Computed values

HfZr2SiN2 (Amm2, no. 38) by DFT (PBEsol) → electronic density of states near the Fermi level (within about 0.2 eV) 0.531 states/eV per atom
HfZrNbN3 (I4mm, no. 107), (001) plane strained biaxially by +0.8% by DFT (PBEsol) → electronic density of states near the Fermi level (within about 0.2 eV) 0.364 states/eV per atom, strain energy Es 2.990 meV atom⁻¹, average in-plane stress (tensile positive) 5.500 GPa